Computed values

cubic Mg<sub>3</sub>CTe [Pm-3m, #221] by r2SCAN -> computed band gap 1.2 eV
tetragonal Fe<sub>3</sub>MnPtNi [P4mm, #99], biaxially strained by -0.75% in the (001) plane by PBEsol (remark: doubtful) -> volume 12 Å³/atom
tetragonal Cd<sub>2</sub>HgTe<sub>3</sub> [I-4m2, #119] by PET-OMAD-S (machine-learned potential) -> lowest optical phonon at the zone centre (negative if imaginary) 21.34 cm⁻¹
tetragonal RbMg<sub>2</sub>AsSe [I-4m2, #119], biaxially strained by -1% in the (001) plane by PBEsol+D3 -> volume 31 Å³/atom